Simulation summary

Within r2SCAN, Re₂CoAl₃ [P4/mmm] is found to have a cell volume per atom of 13.2 Å3/atom. CdIn₄P₄Se [R3m] was studied in SevenNet-0 (machine-learned potential), where its cell volume per atom equals 27.1 Å3/atom. Within PBEsol, MgAg2Te2 [P-3m1] (remark: doubtful) is found to have an effective mass of electrons of 0.19 m_0. PbO₂ (lead dioxide) [C2/m] ([010] axis strained uniaxially by +3%) was studied in rev-vdW-DF2, where its N(E) within ~0.2 eV of EF equals 0.169 states/eV per atom. Within TASK, SrNaN [I4mm] is found to have a theoretical minimum direct band gap of 2.138 eV. Within HSE06+D3(BJ), BiN2F5 [Immm] (on the lattice of SbN2F5) is found to have a softest optical mode frequency at q = 0 (negative if unstable) of 37.96 cm-1. HfSnSe₄ [C2/m] was studied in rVV10, where its cell volume per atom equals 26.6 Å3/atom. Within r2SCAN, Na4H4TeSSe2 [Cm] (remark: without LO-TO splitting) is found to have a top zone-centre optical mode of 2590 cm-1.